DFT results

Compound, System, Theory, Remark, Result
A-type La2O3, "aluminum–oxygen complex (Al_La–O_i), charge +1, spin 1/2, about C1 symmetry, nucleus: O with 4 La at 2.36 to 2.41 Å and 1 O at 2.71 Å, 2.71 Å from the atom with the most spin", r2SCAN on HSE06 geometries, -, e²qQ/h for ¹⁷O -0.49 MHz; ∫(ρ↑ − ρ↓) dV over the atom's Voronoi cell 0.044 electrons
wurtzite AlN, "cobalt interstitial, defects of charge -1 at 1 × 10²⁰ cm⁻³, no scattering by free electrons or holes", PBEsol (partly with r2SCAN force constants) + T-matrix and Boltzmann transport, "the same calculation in r2SCAN missed its lab check on dopants that give free carriers; the defect's scattering is probably a little low; from a small supercell, whose images affect the defect strongly", mode-averaged phonon-defect scattering rate at ν = 2 THz 1.3 ns⁻¹; mode-averaged phonon-defect scattering rate at ν = 3 THz 11 ns⁻¹; mode-averaged phonon-defect scattering rate at ν = 4 THz 110 ns⁻¹; mode-averaged phonon-defect scattering rate at ν = 6 THz 110 ns⁻¹; mode-averaged phonon-defect scattering rate at ν = 8 THz 140 ns⁻¹; mode-averaged phonon-defect scattering rate at ν = 12 THz 150 ns⁻¹
unpassivated (110) face of rutile-structured TiO2, "ordered monolayer of the carboxylic acid C13H10O2 (R-COOH → RCOO* + H*, R = biphenyl-4-yl, H* on a surface anion), 5.23 molecules/nm², 2 per cell", optB88-vdW on rev-vdW-DF2 geometries, "this kind of calculation missed its lab check; sensitive to the slab's thickness; such changes were mostly too negative; not every molecule is bonded to the surface; protons moved, so the layer isn't quite the equation's product", "work function change upon coating (vacuum level shift, no band bending) -2.51 eV"
bilayer of GaSe-type GaInS2 (S-Ga-In-S from the bottom) midway between AbbA BccB and AbbA CaaC stacking, "sites labeled bottom to top, uppercase for anions and lowercase for cations", HSE06-D3(BJ) on r2SCAN+rVV10 geometries, "not checked against measurements; sensitive to the layer spacing, which this method didn't relax", E_rel (reference: AbbA BccB stacking) 23.86 meV per unit cell